Computed values

[HSE06 hybrid DFT] 4H-silicon carbide [P6₃mc], (Ge_Si + Al_Si) complex, 4H polytype, charge 0, spin 1/2, on the hexagonal site of Si and the hexagonal site of Si, about C1 symmetry, nucleus: C with 4 Si at 1.89 to 1.90 Å, 3.0 Å from the atom with the most spin (remark: probably depends on the cell's size): smallest-magnitude principal value of the ¹³C hyperfine tensor = -2.40 MHz, ¹³C hyperfine tensor eigenvalue with the second-largest absolute value = -2.48 MHz, ¹³C hyperfine tensor eigenvalue with the largest absolute value = 25.6 MHz, part of the ¹³C hyperfine constant a_iso due to core-electron spin polarization = -10.8 MHz
[HSE06 hybrid DFT] carbon [Fd3̄m], (Mg_C + Ge_C) complex, charge +1, spin 1/2, about Cs symmetry, nucleus: C with 3 C at 1.51 to 1.53 Å and 1 Ge at 1.85 Å, 4.26 Å from the atom with the most spin: smallest-magnitude principal value of the ¹³C hyperfine tensor = 10.3 MHz, ¹³C hyperfine tensor eigenvalue with the second-largest absolute value = 10.5 MHz, ¹³C hyperfine tensor eigenvalue with the largest absolute value = 43.4 MHz, part of the ¹³C hyperfine constant a_iso due to core-electron spin polarization = -12.8 MHz